First-principles data

Formula & Space group & Case & Functional & Electron affinity (EA) [eV] & measured \\
\hline
SrLaCuTe$_{3}$ & P2$_{1}$/m & (010) face, slab thickness = 4.4 Å & r2SCAN+D3(BJ)-ATM & 2.97 & - \\
RbScTe$_{2}$ & P6$_{3}$/mmc & (11$\bar{2}$0) face, slab thickness = 8.5 Å & GAM & 2.85 & - \\
Ti$_{4}$SnTe$_{8}$ & F$\bar{4}$3m & (001) face, slab thickness = 5.6 Å & GGA-PBEsol & 4.65 & - \\
Hg$_{3}$S$_{2}$Se & Cc & (010) face, slab thickness = 12.7 Å & HISS & 4.83 & - \\
Po$_{2}$Bi$_{2}$S & R$\bar{3}$m & free-standing 2D crystal, layer count 1 & SG4 & 4.17 & - \\
AlN & P42/mnm & (110) surface, 9.4 Å film & HSE & 2.91 & AlN (P63mc): electron affinity 1.9 eV \\
PbSnSe$_{2}$ & R$\bar{3}$m & (11$\bar{2}$0) face, slab thickness = 4.3 Å & LDA & 3.71 & - \\
Sr$_{2}$SbBr & I4$_{1}$/amd & (001) face, slab thickness = 10.0 Å & GGA-PBEsol & 2.84 & - \\
copper germanium sulfide & Imm2 & (100) face, slab thickness = 9.4 Å & N12 & 4.73 & - \\
B8 barium oxide & - & (10$\bar{1}$0) face, slab thickness = 6.5 Å & HSE & 0.68 & BaO (Fm-3m): electron affinity 1 eV \\
UPO$_{4}$Cl & Cmcm & (001) face, slab thickness = 3.5 Å & PBEsol+U & 3.96 & - \\
SrSnS2 & Pmn21 & (100) surface, 4.1 Å film & HLE17 & 2.92 & - \\
YTlSeTe & P$\bar{6}$m2 & (11$\bar{2}$0) face, slab thickness = 4.2 Å & GGA-PBEsol & 3.28 & - \\
Pb$_{3}$Sn$_{2}$S$_{2}$Te$_{3}$ & Cm & (010) face, slab thickness = 8.7 Å & HSE & 3.54 & - \\
TlTaSe$_{3}$ & Pnma & (010) face, slab thickness = 7.2 Å & HSE & 3.71 & - \\
strontium nitride fluoride & - & (001)-oriented film, ca. 13 Å thick, outermost fluorine exchanged for hydrogen & SG4 & 1.10 & - \\
ULi$_2$Br$_6$ & C2/m & (110) face, d$_{slab}$ = 11.3 Å & GGA-PBEsol & 4.92 & - \\
(11-20) rhombohedral ordered In0.2Ga0.2Al0.6P surface & #160 & 7.8 Å thick layer & GGA-PBEsol & 4.33 & - \\
Ca$_{2}$MnI$_{6}$ & - & free-standing 2D crystal & LDA & 4.24 & - \\
Ag2PdF4 & - & (010) film, about 9 Å thick (on the ordered crystal's own axes), with Br for the outermost F & r²SCAN & 4.61 & - \\
Mg$_{3}$Hg$_{2}$Se$_{5}$ & I$\bar{4}$m2 & (100) face, slab thickness = 6.4 Å & MS1 & 4.01 & - \\
ZnIn$_{4}$P$_{4}$S & R3m & (11$\bar{2}$0) face, slab thickness = 8.2 Å & GGA-PBEsol & 4.02 & - \\
GdZnAsO & P4/nmm & (100) surface, 7.9 Å film & HSEsol & 2.52 & - \\
Cs$_{2}$RbAsF$_{6}$ & Fm$\bar{3}$m & (110) face, slab thickness = 6.6 Å & GGA-PBEsol & 1.11 & - \\